Computed values

Within r²SCAN, CeCuSi [P63/mmc] (remark: doubtful: it includes the strain energy of another functional's geometry) is found to have a formation enthalpy of -0.59 eV atom⁻¹.

CaCe3Se2S2 [Cmmm] (1 + 1 superlattice) was studied in PET-OMat-S (machine-learned potential), where its formation enthalpy equals -1.91 eV atom⁻¹.

A15 Mo$_3$Al was studied in LAK (remark: doubtful: it includes the strain energy of another functional's geometry), where its formation enthalpy equals -0.24 eV atom⁻¹.

orthorhombic LaYNi$_2$Au [Pmma] (superlattice with 2/2 periodicity) was studied in r²SCAN, where its formation enthalpy equals -0.57 eV atom⁻¹.

Within HSE06, Sn2CdGeSeSTe2 [Pm] (2 + 2 superlattice) (remark: doubtful: it includes the strain energy of another functional's geometry) is found to have a formation enthalpy of -0.28 eV atom⁻¹.

Within PBEsol, monoclinic Fe$_3$CoPdPt [P2/m] (superlattice with 1/1 periodicity) is found to have a formation enthalpy of -0.06 eV atom⁻¹.

Within r²SCAN, orthorhombic Ti$_3$S [Cmcm] is found to have a formation enthalpy of -0.94 eV atom⁻¹.

Within optB88-vdW, trigonal TaNbPt$_2$Se$_6$Te$_2$ [P3m1] (superlattice with 1/1 periodicity) (remark: doubtful: it includes the strain energy of another functional's geometry) is found to have a formation enthalpy of -0.45 eV atom⁻¹.